Computed values

BaMnSb₂ in I4/mmm, ε = +1.5% along [110], all other strain components zero; r2SCAN; mean nearest-neighbor separation: 3.077 Å; distance from manganese to the closest atom in its first coordination shell: 2.778 Å; distance from manganese to the furthest atom in its first coordination sphere: 2.778 Å
Fe₂CoNi in P2/m, ε = +2% along [010], all other strain components zero; PBEsol; mean nearest-neighbor separation: 2.410 Å; distance from nickel to the closest atom in its first coordination shell: 2.410 Å; distance from nickel to the furthest atom in its first coordination sphere: 2.460 Å
ordered Cd₀.₅Zn₀.₅Te in P4̄m2, ε_biax = -3% in the (001) plane, all other strains zero; PBE; mean nearest-neighbor separation: 2.680 Å; distance from cadmium to the closest atom in its first coordination shell: 2.796 Å; distance from cadmium to the furthest atom in its first coordination sphere: 2.796 Å
gold; PBE (remark: doubtful); mean nearest-neighbor separation: 2.952 Å; mean distance between the gold site and the 12 closest atoms: 2.952 Å